DFT results

Q: What does r²SCAN give for In substituting for Ge in Ti4Co7Ge6 (space group Im-3m) (1 in 12)?
A: The density of states within about 0.4 eV of the Fermi energy is 0.693 states/eV per atom.

Q: What does MACE-MPA-0 (machine-learned potential) give for the point defect Hf_{Zr} in zirconium monosulfide (ZrS) (space group P4/nmm) (substituted fraction x = 1/16)?
A: The substitution energy E_sub is 0.34 eV.

Q: What does HISS give for a (11-20) film of MgHgI2 (about 8 Å thick (on the ordered crystal's own axes), with Cl for the outermost I)?
A: The calculated min. direct gap is 2.555 eV.

Task: estimate the HISS result for a 2D sheet of ScSbSe3 (space group P2_1/m) (2-layer).
Answer: electron affinity 4.36 eV

Task: estimate the EV93 result for Sn substituting for Sb in CuSbF6 (space group Fm-3m) (1 in 4).
Answer: density of states within about 0.4 eV of the Fermi energy 0.274 states/eV per atom, spin polarisation in the vicinity of the Fermi level -59.48 %, total magnetic moment per cell 1.028 μB and highest spin magnetic moment among all atomic sites 0.319 μB

Q: What does r2SCAN+D4+SOC give for La2Sb(110) (space group Pnma) (8.1 Å slab)?
A: The calculated energy band gap is 0.00 eV.
As measured, bulk La2Sb (I4/mmm) has a band gap of 0 eV (a metal, no gap).

Task: estimate the PET-OMAD-S (machine-learned potential) result for HfAu5 (space group C2/m).
Answer: polycrystalline shear modulus in the Voigt-Reuss-Hill approximation 27.71 GPa, modulus of elasticity (Hill average) 78.44 GPa, Poisson's ratio νH in the Hill approximation 0.415, longitudinal wave speed cL in a polycrystal 3.225 km/s, transverse acoustic velocity vT in polycrystalline form 1.226 km/s and ΘD (elastic) 159.6 K

Q: What does HSE give for the point defect Au_{Cu} in CaCu3Ir4O12 (space group Im-3) (substituted fraction x = 1/6)?
A: The substitution energy E_sub is 1.40 eV.

Task: estimate the HSE06+D3 result for a sheet of Hf3S5Te (space group P31m) (1 layer).
Answer: E_vac − E_VBM 6.39 eV

Task: estimate the PET-OMat-S (machine-learned potential) result for the point defect Vac_{Br}⁰ in Cs2NaAsBr6 (space group Fm-3m) (relative to the pure elements, supercell of 30 atoms).
Answer: E_f 2.05 eV

Q: What does DFT-LDA give for the point defect Mn_{N}⁰ in Mn6N (space group C2/m) (periodic cell with 28 atoms)?
A: The density of states within about 0.4 eV of the Fermi energy is 1.171 states/eV per atom.

Q: What does HSE give for the point defect Ba_{Rb} in RbKPdBr4 (space group Pmmm) (substituted fraction x = 1/8)?
A: The substitution energy E_sub is -1.66 eV.